DFT results

Within r²SCAN+D3(BJ), wurtzite cadmium sulphide is found to have an arithmetic mean of the Voigt and Reuss shear moduli of 16.24 GPa, an isotropic Young's modulus in the Voigt–Reuss–Hill (VRH) scheme of 44.86 GPa, an elastic tensor component C11 of 85.77 GPa, an elastic tensor component C12 of 54.72 GPa and an elastic tensor component C13 of 47.38 GPa. In the lab, it shows a shear modulus of 15 GPa, a Young's modulus of 45 GPa, a C11 of 84.31 GPa (hexagonal, single crystal, 298 K), a C12 of 50.4 GPa (wurtzite) and a C13 of 45.67 GPa (wurtzite, single crystal, 300 K, adiabatic).
Within DFT (PBE), GeSiO4 [C2] (+2% biaxial strain in the (010) plane) is found to have a lattice constant a of 9.176 Å, a b lattice parameter of 5.078 Å, a lattice parameter c of 8.660 Å, a mass per unit volume of 2.711 g/cm3, a nearest-neighbor distance averaged over all atoms of 1.684 Å and a minimum first-shell coordination distance d_min of O of 1.623 Å.